Formula, Symmetry, System, Method, Result
cubic barium hexafluorostannate (BaSnF6), Fm-3m, "+1.6% (001) biaxial strain, out-of-plane dimension fixed", r²SCAN, total energy per atom referenced to zero strain 4.213 meV/atom; mean in-plane stress σ∥ (positive = tensile) 1.675 GPa
rhombohedral BBe2F2KO3, R32, under biaxial strain of -2.25% in the (10-10) plane, rMS-RPBEl, total energy per atom referenced to zero strain 5.725 meV/atom; mean in-plane stress σ∥ (positive = tensile) -2.818 GPa
orthorhombic C3Sn2Zr, Imm2, -, PET-OMat-S (machine-learned potential), K0 126 GPa
tetragonal Sc2Se, I4/mmm, using the Sc2Te cell parameters, r²SCAN+SOC, theoretical E_gap 0.00 eV